r2SCAN+rVV10 run on La3BiPO in P21/m finished: avg. Im ε_inter for λ from 800 to 2500 nm = 6.1